- EuPd3B in Pm-3m: r²SCAN interband ε2 (3 eV) 7.8, interband ε2 (5 eV) 5.7
- PrOs2Si2 (praseodymium osmium silicide) in I4/mmm: r²SCAN interband ε2 (3 eV) 9.0, interband ε2 (5 eV) 9.8
- intermetallic PdAu6Zn5 in Cmmm: r²SCAN interband ε2 (0.5 eV) 116, interband ε2 (0.75 eV) 63, interband ε2 (1 eV) 25, interband ε2 (1.25 eV) 12, interband ε2 (1.5 eV) 8.3, interband ε2 (2 eV) 8.7
- intermetallic Ru2PtGa3 in Cmmm: r²SCAN interband ε2 (0.5 eV) 27, interband ε2 (0.75 eV) 23, interband ε2 (1 eV) 21, interband ε2 (1.25 eV) 16, interband ε2 (1.5 eV) 15, interband ε2 (2 eV) 17
- Sc4Pd2In5 in P2/m: r²SCAN interband ε2 (3 eV) 12, interband ε2 (5 eV) 8.1
- intermetallic Mg5Ir6Sn in Cmmm: r²SCAN interband ε2 (3 eV) 9.9, interband ε2 (5 eV) 6.3
- GeSeTe in C2/m: r²SCAN+rVV10 interband ε2 (0.5 eV) 2.4, interband ε2 (0.75 eV) 1.6, interband ε2 (1 eV) 3.3, interband ε2 (1.25 eV) 2.5, interband ε2 (1.5 eV) 2.5, interband ε2 (2 eV) 6.5
- intermetallic LaAu2Sn2 in I4/mmm: r²SCAN interband ε2 (3 eV) 15, interband ε2 (5 eV) 5.8
- TaNbAuC in R3m: r²SCAN interband ε2 (3 eV) 15, interband ε2 (5 eV) 8.6
- intermetallic La2Au3Ga4Al in P-4m2: r²SCAN interband ε2 (3 eV) 13, interband ε2 (5 eV) 7.5
- Sc6Ru5Ge (scandium ruthenium germanide) in Immm: r²SCAN interband ε2 (3 eV) 15, interband ε2 (5 eV) 12
- Mg3IrCu2In3 in P-62m: r²SCAN interband ε2 (3 eV) 13, interband ε2 (5 eV) 4.5
- intermetallic Co4Zn5 in I4/mmm: r²SCAN interband ε2 (0.5 eV) 35, interband ε2 (0.75 eV) 24, interband ε2 (1 eV) 16, interband ε2 (1.25 eV) 20, interband ε2 (1.5 eV) 13, interband ε2 (2 eV) 14
- intermetallic HfCoRh2 in P4/mmm: r²SCAN interband ε2 (0.5 eV) 16, interband ε2 (0.75 eV) 25, interband ε2 (1 eV) 34, interband ε2 (1.25 eV) 24, interband ε2 (1.5 eV) 15, interband ε2 (2 eV) 20
- AuSbSe in Pm: r²SCAN interband ε2 (0.5 eV) 44, interband ε2 (0.75 eV) 40, interband ε2 (1 eV) 34, interband ε2 (1.25 eV) 31, interband ε2 (1.5 eV) 25, interband ε2 (2 eV) 19
- intermetallic ZrTiMnIr in F-43m: r²SCAN interband ε2 (0.5 eV) 37, interband ε2 (0.75 eV) 25, interband ε2 (1 eV) 23, interband ε2 (1.25 eV) 23, interband ε2 (1.5 eV) 28, interband ε2 (2 eV) 33
- ZrCuSn in Pnma: r²SCAN interband ε2 (3 eV) 15, interband ε2 (5 eV) 11
- intermetallic Ti5Ni3 in I4/mcm: r²SCAN interband ε2 (0.5 eV) 114, interband ε2 (0.75 eV) 65, interband ε2 (1 eV) 55, interband ε2 (1.25 eV) 38, interband ε2 (1.5 eV) 24, interband ε2 (2 eV) 22
- intermetallic HfCuZnSn in Pmmm: r²SCAN interband ε2 (3 eV) 13, interband ε2 (5 eV) 12
- Hf6SnC (hafnium tin carbide) in R-3: r²SCAN interband ε2 (0.5 eV) 40, interband ε2 (0.75 eV) 42, interband ε2 (1 eV) 33, interband ε2 (1.25 eV) 25, interband ε2 (1.5 eV) 21, interband ε2 (2 eV) 21
- La4RhSe2S in P2/m: r²SCAN+rVV10 interband ε2 (3 eV) 7.5, interband ε2 (5 eV) 8.1
- Fe6NiIr in Cmmm: r²SCAN interband ε2 (3 eV) 16, interband ε2 (5 eV) 6.5
- Li2CuP (lithium copper phosphide) in P63/mmc: r²SCAN interband ε2 (3 eV) 9.9, interband ε2 (5 eV) 9.1
- La2YMgC (lanthanum yttrium magnesium carbide) in P4/mmm: r²SCAN interband ε2 (3 eV) 6.5, interband ε2 (5 eV) 4.8